We ran PBEsol on the (110) facet of ordered Zr0.5Ti0.5Si2 (C2/m, monoclinic) (7.0 Å slab) and found that its surface energy is 2.09 J/m².
We ran PET-MAD-S 1.6 (machine-learned potential) on the (11-20) facet of InGaSbBi (R3m, rhombohedral) (6.8 Å slab) and found that its surface energy is 0.41 J/m².
We ran BLYP on the (100) facet of GaAl2As3 (I-4m2, tetragonal) (8.1 Å slab) (remark: doubtful: it includes the strain energy of another functional's geometry) and found that its surface energy is 0.53 J/m².
When the (100) facet of InAg3 (I4/mmm, tetragonal) (6.3 Å slab) is calculated with PBE, the surface energy is 0.75 J/m².
We ran PET-OMAD-S (machine-learned potential) on the (100) surface of VW3Ge2Si6 (C2/m) (7.9 Å film) and found that its surface energy is 2.19 J/m².
When the (10-10) facet of w-InN (12.3 Å slab) is calculated with LDA (remark: doubtful: it includes the strain energy of another functional's geometry), the surface energy is 1.50 J/m².
We ran PET-OMAD-S (machine-learned potential) on the (11-20) surface of ScTlSe2 (R-3m) (5.8 Å film) and found that its surface energy is 0.65 J/m².
We ran PBEsol on the (010) surface of Hf2Ta3C5 (Immm) (9.0 Å film) and found that its surface energy is 1.76 J/m².
When the (10-10) facet of ordered Sc0.5In0.5N (R-3m, rhombohedral) (5.6 Å slab) is calculated with PBEsol, the surface energy is 2.58 J/m².
We ran PBEsol on the (110) facet of Ni2Cu3 (I4/mmm, tetragonal) (7.0 Å slab) and found that its surface energy is 2.17 J/m².
We ran PET-OMAD-S (machine-learned potential) on the (10-10) surface of ZrTiN2 (R-3m) (5.4 Å film) and found that its surface energy is 2.92 J/m².
When the (100) facet of SrAuSi3 (I4mm, tetragonal) (4.5 Å slab) is calculated with SevenNet-l3i5 (machine-learned potential), the surface energy is 0.54 J/m².
When the (001) facet of AuCuSn2 (Pnnm, orthorhombic) (6.5 Å slab) is calculated with PBE, the surface energy is 0.73 J/m².
We ran r²SCAN on the (001) facet of α-LaC2 (13.1 Å slab) (remark: doubtful: it includes the strain energy of another functional's geometry) and found that its surface energy is 0.86 J/m².
We ran WC on the (100) facet of ordered AlP0.5As0.5 (Pmn2_1, orthorhombic) (5.9 Å slab) (remark: doubtful: it includes the strain energy of another functional's geometry) and found that its surface energy is 0.95 J/m².
When the (010) facet of Zn3SSeTe (Cm, monoclinic) (6.1 Å slab) is calculated with LDA (remark: doubtful: it includes the strain energy of another functional's geometry), the surface energy is 0.57 J/m².